Calculated properties

- single Ru adatom on 1 ML pseudomorphic Ag/W(110): DFT (PBEsol) (remark: the same calculation in r2SCAN+rVV10 missed its lab check on metal adatoms; the clean slab's structure differs between functionals; the added element's arrangement is assumed) adsorption energy from the free atom (negative if bound) -3.734 eV
- single Cu adatom on the Cu_0.75Si_0.25 surface alloy on Cu(100) (alloyed in the top layer only): r²SCAN+rVV10 (remark: this method missed its lab check on metal adatoms; the added element's arrangement is assumed) adsorption energy from the free atom (negative if bound) -3.381 eV
- a single Mn adatom on Ru(0001): r²SCAN+rVV10 (remark: this method missed its lab check on metal adatoms) adsorption energy from the free atom (negative if bound) -3.649 eV
- single Nb adatom on a pseudomorphic Nb bilayer on the Mo(110) surface: DFT (PBEsol) (remark: the same calculation in r2SCAN+rVV10 missed its lab check on metal adatoms; functionals disagree on its spin; the added element's arrangement is assumed) adsorption energy from the free atom (negative if bound) -5.683 eV